{"formula": "In4NiCa", "sg": "No. 63", "case": "(110) surface, 8.5 Å slab", "xc": "PBEsol", "γ_surf [J/m²]": 0.96}
{"formula": "Hf3Ge2", "sg": "P4/mbm", "case": "Mo substituting for Ge, 1 in 12", "xc": "PBEsol", "electronic density of states near the Fermi level (within about 0.4 eV) [states/eV per atom]": 0.658}
{"formula": "InCuHf2", "sg": "No. 139", "xc": "PET-OMat-S (machine-learned potential)", "minimum optical phonon frequency ω_min at the Γ point (imaginary modes negative) [cm⁻¹]": 91.94}
{"formula": "FeSbTe", "sg": "No. 62", "xc": "PET-OMat-S (machine-learned potential)", "remark": "not the ground state", "Debye temperature from elastic wave velocities [K]": 117.3}
{"formula": "GaZn2Au", "sg": "No. 123", "case": "(110) surface, 9.8 Å slab", "xc": "HSE06", "remark": "doubtful: it includes the strain energy of another functional's geometry", "γ_surf [J/m²]": 0.40}
{"formula": "Bi2UO6", "sg": "No. 164", "case": "(11-20) surface, 3.9 Å slab", "xc": "r2SCAN+D4", "E_vac − E_VBM [eV]": 6.35}
{"formula": "La5NS4", "sg": "No. 12", "case": "Gd dopant on a La site (Gd_{La}) (site 2 of 3), 1-in-15 replacement", "xc": "PBEsol", "electronic density of states near the Fermi level (within about 0.4 eV) [states/eV per atom]": 0.459, "spin polarization near E_F [%]": -3.57, "net spin magnetization integrated over the cell [μB]": 6.903, "largest atomic spin magnetic moment [μB]": 6.881}
{"formula": "Ga2Ag3", "sg": "No. 148", "xc": "r2SCAN+SOC", "remark": "doubtful: it includes the strain energy of another functional's geometry", "enthalpy of formation [eV/atom]": 0.07}
{"formula": "RuLa2SrO6", "sg": "No. 148", "case": "neutral Sr-on-La antisite (Sr_{La}), simulation box of 30 atoms", "xc": "PBEsol", "net spin magnetization integrated over the cell [μB]": 7, "largest atomic spin magnetic moment [μB]": 1.505}
{"formula": "PbKP", "sg": "No. 186", "case": "(11-20) surface, 6.2 Å slab", "xc": "HSE06", "E_vac − E_VBM [eV]": 3.77}
{"formula": "Ga6InAs4Sb3", "sg": "No. 1", "case": "neutral Sb-on-Ga antisite (Sb_{Ga}) (site 2 of 6), simulation box of 28 atoms", "xc": "r2SCAN", "calculated energy separation between the highest filled and lowest empty states [eV]": 0.000}
{"formula": "Ta7W5", "sg": "Cmmm", "case": "Fe substituting for W (next to 7 Ta and 7 W), 1 in 10", "xc": "r2SCAN", "a-axis lattice constant [angstrom]": 6.473, "b-axis length [angstrom]": 19.41, "c-axis length [angstrom]": 3.210, "average nearest-neighbor distance at the 14-coordinate dopant site [angstrom]": 2.949, "volumetric strain based on volume per atom [%]": -1.207}
{"formula": "NbAlO4", "sg": "No. 15", "case": "neutral H at an interstitial site (H_{i}), simulation box of 24 atoms", "xc": "r2SCAN", "greatest distance moved by any host atom [angstrom]": 0.180}
{"formula": "Mg4AlSn", "sg": "P4/mmm", "xc": "PBEsol", "C33 [GPa]": 64.64, "C44 [GPa]": 27.91, "Poisson's ratio (Hill)": 0.277, "polycrystalline P-wave velocity [km s⁻¹]": 5.146, "speed of sound (shear waves, polycrystal) [km s⁻¹]": 2.858, "Debye temperature from elastic wave velocities [K]": 324.9}
{"formula": "zinc-blende MgSe", "sg": "F-43m", "case": "Sn substituting for Mg, 1 in 27", "xc": "HSE06", "substitution energy E_sub [eV]": 3.06}
{"formula": "La5As4Bi", "sg": "No. 166", "case": "(11-20) surface, 8.7 Å slab", "xc": "HSE06", "calculated direct gap E_g,dir [eV]": 0.488}
{"formula": "Ca3Sr2Ba", "sg": "No. 123", "xc": "HSE06", "electronic density of states near the Fermi level (within about 0.2 eV) [states/eV per atom]": 1.195}
{"formula": "NbMo4WCN5", "sg": "Pm", "xc": "PET-MAD-S 1.6 (machine-learned potential)", "VRH shear modulus G [GPa]": 128.3, "Hill-averaged Young's modulus [GPa]": 330.9, "maximum zone-centre phonon frequency ω_max of the modelled cell [cm⁻¹]": 565.4, "energy of mixing ΔE_mix (reference states: NbW5CN5 and NbMo5CN5, both in space group Pm) [meV per atom]": -8.759, "Poisson's ratio (Hill)": 0.289, "polycrystalline P-wave velocity [km s⁻¹]": 6.590}
{"formula": "IrTi2O5", "sg": "No. 12", "case": "(100) surface, 9.6 Å slab", "xc": "vdW-DF2", "net spin moment [Bohr magnetons per atom]": 0.01}
{"formula": "Y5InAl4", "sg": "P4/mmm", "case": "neutral Al vacancy (site 1 of 2), 40-atom cell", "xc": "r2SCAN", "electronic density of states near the Fermi level (within about 0.4 eV) [states/eV per atom]": 0.451}
{"formula": "Au5In2", "sg": "C2/c", "case": "(001) surface, 11.3 Å film", "xc": "PBEsol", "γ_surf [J/m²]": 0.97}
{"formula": "Zn4Pt2La3", "sg": "No. 12", "xc": "PBEsol", "electronic density of states near the Fermi level (within about 0.4 eV) [states/eV per atom]": 0.690}
{"formula": "ScBaAs", "sg": "No. 129", "xc": "PET-MAD-S 1.6 (machine-learned potential)", "remark": "without LO-TO splitting", "ω_max(Γ) [cm⁻¹]": 282}
{"formula": "LaMg4Ba3", "sg": "No. 123", "xc": "PET-OMAD-S (machine-learned potential)", "minimum optical phonon frequency ω_min at the Γ point (imaginary modes negative) [cm⁻¹]": 39.49}